Calculated properties

crystal, functional, remark, result
single adatom of Mn on a one-layer-thick MoTe2 sheet, HSE06//r2SCAN+rVV10, the same calculation in r2SCAN+rVV10 missed its lab check on barriers; assumes that the spin changes freely along the path, activation energy for adatom hopping along the easiest direction 0.286 eV
isolated Co atom adsorbed on Rh(111) covered by two pseudomorphic Ru overlayers, r2SCAN+rVV10, not checked against measurements; the slab's magnetism may be an artefact; the added element's arrangement is assumed, activation energy for adatom hopping along the easiest direction 0.202 eV
"a single Ga adatom on TiN(111), with a full layer of NH in the places of the next N", rev-vdW-DF2, the same calculation in r2SCAN+rVV10 missed its lab check on barriers; an idealized termination, activation energy for adatom hopping along the easiest direction 0.335 eV
isolated Nb adatom on Cu(111), GGA-PBEsol, the same calculation in r2SCAN+rVV10 missed its lab check on barriers, activation energy for adatom hopping along the easiest direction 0.009 eV
adsorbed Al monomer on Pt(111) stretched biaxially by 3%, r2SCAN+rVV10, not checked against measurements; the slab's magnetism may be an artefact, activation energy for adatom hopping along the easiest direction 0.276 eV; adatom–substrate atom exchange barrier 0.691 eV
a single In adatom on Zn(0001), GGA-PBEsol, the same calculation in r2SCAN+rVV10 missed its lab check on barriers, activation energy for adatom hopping along the easiest direction 0.012 eV
isolated Bi adatom on W(211), r2SCAN+rVV10, this method missed its lab check on barriers; the program warned about an electronic state; the slab's magnetism may be an artefact, "activation energy for adatom hopping along the easiest direction 0.355 eV; activation energy for surface diffusion by hopping, second-lowest-barrier direction 1.326 eV"
"lone Zr ad-atom directly on TiC(100), with no layer in between", r2SCAN+rVV10, this method missed its lab check on barriers, activation energy for adatom hopping along the easiest direction 0.520 eV
single Zr atom adsorbed on monolayer hexagonal BN, GGA-PBEsol, the same calculation in r2SCAN+rVV10 missed its lab check on barriers; a closer site of lower spin may have been missed, activation energy for adatom hopping along the easiest direction 0.339 eV
"a single Si adatom on Si(100)-(2×1), with one H on each dimer atom", r2SCAN+rVV10, "this method missed its lab check on barriers; the search for paths was incomplete; the adatom is metastable, as it's lower once it enters or rearranges the surface; it may sink or react before it hops; a lower route may have been missed; it has partly or wholly broken a bond of the surface", "activation energy for adatom hopping along the easiest direction 1.057 eV; activation energy for surface diffusion by hopping, second-lowest-barrier direction 1.261 eV"
a single Ni adatom on Nb(100), RPBE, the same calculation in r2SCAN+rVV10 missed its lab check on barriers, activation energy for adatom hopping along the easiest direction 1.039 eV; adatom–substrate atom exchange barrier 1.207 eV
a single Bi adatom on bare AlN(10-10), GGA-PBEsol, the same calculation in r2SCAN+rVV10 missed its lab check on barriers, "activation energy for adatom hopping along the easiest direction 0.441 eV; activation energy for surface diffusion by hopping, second-lowest-barrier direction 1.474 eV"